Formula & Case & Method & Remark & Shortest Ni–Si bond length [Å] & Largest bonded Ni–Si distance [Å] & Shortest Ni–Si bond length to the adsorbate [Å] & d_max(Ni–Si) to the adsorbate [Å] \\
\hline
pristine NiSi(010) in the Pnma setting with b as the smallest lattice parameter & surface Ni atom (bonded to 5 Si, and to 2 Si of the adsorbate; 0.3 Å above the adsorbate-free surface's top heavy atom) beside intact adsorbed Si2H6, coverage 0.89 per nm² & r2SCAN+rVV10 & the thin slab distorts; the surface is metastable, as it has a lower form; at best metastable, as a reacted form is lower & 2.39 & 2.70 & 2.30 & 2.33 \\